Si(100)-(2×1):Cl with one Cl per dimer atom, reaction SiH3Cl → SiH3* + Cl* (opening one of the surface's Si-Si bonds), supercell area of 1.18 nm² | r2SCAN+rVV10 | Si-Si separation at the saddle point (bond formed in the reaction): 2.56 Å | d<sub>TS</sub>(Cl–Si) of the bond formed in the reaction: 2.38 Å | d<sub>TS</sub>(Si–Cl) of the bond cleaved in the reaction: 2.40 Å | transition-state distance of the cleaved Si-Si bond: 2.94 Å | lower limit of the transition-state imaginary frequency: 183 cm^-1